rev-vdW-DF2 predicts that CaF2-type PtAl₂ (remark: not checked against measurements) has a Gf at 200 °C (harmonic phonon calculation) of -0.880 eV atom⁻¹, a Gf at 300 °C (harmonic phonon calculation) of -0.876 eV atom⁻¹ and a Gf at 400 °C (harmonic phonon calculation) of -0.872 eV atom⁻¹.